First-principles data

| formula | symmetry | system | theory | remark | result |
|---|---|---|---|---|---|
| Ag2Nb | P6/mmm | - | r²SCAN | - | volume 17.1 Å³ per atom |
| GaNiPu | P31m | Ta replacing Pu (Ta_Pu), 1 in 9 | mBEEF | not the ground state | density of states within about 0.4 eV of the Fermi level 1.923 states/eV per atom; spin polarisation near the Fermi level 72.13 %; net spin moment of the cell 41.45 μB; largest spin moment on one atom 5.308 μB |
| PtBa6S5 | C2/m | Cl replacing S (Cl_S) (site 3 of 3), 1 in 15 | r²SCAN+rVV10 | doubtful: the moment doesn't fit the electron count, so bands are partly filled on this k-mesh | calculated widest gap near the Fermi level 2.762 eV; calculated gap between filled and empty levels 0.000 eV |
| InPd3La2Si4 | P-4m2 | Cu replacing Pd (Cu_Pd) (5-fold site), 1 in 12 | r²SCAN+SOC | - | density of states within about 0.4 eV of the Fermi level 0.315 states/eV per atom |
| ordered Al0.5In0.5GaO3 | P31 | - | r²SCAN | - | median energy of the optical transitions 10.27 eV; energy of mixing from InGaO3 and AlGaO3 in the P61 structure 24.20 meV/atom |
| chalcopyrite MgSiP2 | I-42d | Co substituting for Mg, 1 in 16 | HSE | - | lattice constant a 5.690 Å; lattice constant c 10.22 Å; mean distance from the doped site to its 4 nearest neighbours 2.409 Å; change in volume per atom -0.591 % |
| InBaTeO6 | P312 | neutral interstitial Ba (Ba_i), 27-atom cell | HSE | - | density of states within about 0.4 eV of the Fermi level 0.512 states/eV per atom |
| cubic double perovskite TaAlSr2O6 | - | Mn replacing Ta (Mn_Ta), 1 in 4 | r²SCAN | doubtful: the moment doesn't fit the electron count, so bands are partly filled on this k-mesh | calculated widest gap near the Fermi level 2.580 eV; calculated gap between filled and empty levels 0.000 eV |
| Ag2Cu7 | I4/mmm | (110) surface, 3.9 Å film | r²SCAN | doubtful | density of states within about 0.2 eV of the Fermi level 0.301 states/eV per atom |
| In2Ag3La | P63/mmc | (10-10) surface plane, 8.3 Å film | r²SCAN | - | surface energy 0.85 J/m² |
| CuIr3 | P4/mmm | neutral Ir antisite on the Cu site (Ir_Cu), 32-atom cell, Cu-rich | mBEEF | doubtful: it includes the strain energy of another functional's geometry | defect formation energy -0.02 eV |
| InPdMg5 | P4/mmm | Ag replacing In (Ag_In), 1 in 4 | optB86b-vdW | doubtful: it includes the strain energy of another functional's geometry | substitution energy 0.16 eV |
| InMgSr3 | Cmcm | - | r²SCAN | - | energy of formation -0.27 eV per atom |
| ordered Rb0.75K0.25H | Pm-3m | neutral vacant H site (Va_H) (next to 6 Rb), 32-atom cell | r²SCAN | - | mean outward shift of the defect site's first shell of neighbours 0.092 Å; largest shift of a host atom 0.092 Å |
| GaNi3Mn | - | (110) film, about 8 Å thick (on the ordered crystal's own axes) | HISS | - | net moment 1.21 μB per atom |
| CuRh4 | I4/m | (110) surface plane, 8.4 Å film | rev-vdW-DF2 | - | calculated band gap 0.00 eV |